Simulation summary

| formula | space group | case | method | remark | result | experiment |
|---|---|---|---|---|---|---|
| AuCuSn2 | Pmma | +4.5% shear strain between [100] and [001] | r2SCAN meta-GGA | - | calculated band gap Eg 0.0 eV | - |
| Cd₂ZnN₂ | I4/mmm | - | MACE-MPA-0 (machine-learned potential) | - | elastic constant C44 12.74 GPa | - |
| ordered Ge₁.₅Si₁.₅N₄ | C2 | - | DFT (PBEsol) | - | incompressibility 228 GPa | - |
| CoCuSn₂ | P6̄m2 | - | TPSS | - | DOS near EF (about ±0.2 eV) 0.749 states/eV per atom | - |
| RbV2O5 | Pmmn | - | r2SCAN meta-GGA | - | formation energy -2.6 eV atom⁻¹ | - |
| Cu₂ZnZrS₄ | I4̄2m | - | optB88-vdW | doubtful | electron effective mass m* 0.73 m₀ | - |
| Tl₂Pb₂CuO₆ | I4/mmm | at 2.5 GPa | r2SCAN meta-GGA | - | calculated band gap Eg 0.0 eV | - |
| Si7C6Ge | Imm2 | +1.6% uniaxial strain along [001], other dimensions held | DFT (PBE) | - | average nearest-neighbour interatomic distance 1.944 Å; shortest center-to-vertex distance in the C coordination polyhedron 1.890 Å; largest C–ligand distance in the first coordination shell 1.999 Å | - |
| NaBiTi2O6 | P4/mmm | - | SevenNet-l3i5 (machine-learned potential) | - | incompressibility 181 GPa | - |
| ordered Nb₀.₂₅Ta₀.₇₅ | Cmmm | - | WC | - | average volume per atom 18 Å3/atom | - |
| C15 ZrFe2 | Fd-3m | - | RPBE | - | magnetic moment 1.0 μB/atom | saturation moment per atom = 1.03 μB (MgCu2 type) |
| BaLaCu₂O₆ | P4/mmm | - | DFT (PBEsol) | doubtful: it includes the strain energy of another functional's geometry | formation energy -1.8 eV atom⁻¹ | - |